a-InGaZnO₄ (cooling rate 270 K/ps), Zn atom (neighbours O at 1.92, 1.94 and 2.03 Å; H at 1.59 Å; nearest metal Zn at 2.82 Å; 1.59 Å from the defect) at interstitial H (charge -1; as H on metal; nearest metals Zn at 1.6 Å, In at 1.8 Å, Zn at 3.0 Å, Ga at 3.2 Å and In at 3.3 Å)
functional: DFT-r2SCAN
remark: such values missed their lab check; a learned potential made the glass; usually not the lowest form at this charge; includes a lasting rearrangement of the glass
⁶⁷Zn quadrupolar coupling constant C_Q: 15.5 MHz
asymmetry parameter η of the electric field gradient tensor: 0.78